DFT results

crystal & space group & system & functional & result \\
\hline
Ta$_{2}$MoOs & Fm-3m & under biaxial strain of +1.5% in the (001) plane & PBEsol & density of states within about 0.2 eV of the Fermi level 0.282 states/eV per atom; mean Fermi velocity 5.077 10⁵ m/s; energy relative to the unstrained cell 12.60 meV/atom; mean in-plane stress, positive in tension 8.281 GPa \\
Ir$_{2}$Co$_{5}$Ni & C2/m & -1.6% [100] uniaxial strain & PBEsol & density of states within about 0.2 eV of the Fermi level 1.268 states/eV per atom; spin polarisation near the Fermi level -27.49 %; largest spin moment on one atom 1.744 μB; energy relative to the unstrained cell 3.596 meV/atom; uniaxial stress, positive in tension -6.287 GPa \\
AuNiPdSn & P3m1 & under biaxial strain of +1.2% in the (11-20) plane & PBE & density of states within about 0.2 eV of the Fermi level 0.527 states/eV per atom; mean Fermi velocity 4.631 10⁵ m/s; energy relative to the unstrained cell 1.169 meV/atom; mean in-plane stress, positive in tension 0.807 GPa \\
W$_{4}$GaAlC$_{2}$ & P-6m2 & - & SCAN & density of states within about 0.2 eV of the Fermi level 0.512 states/eV per atom \\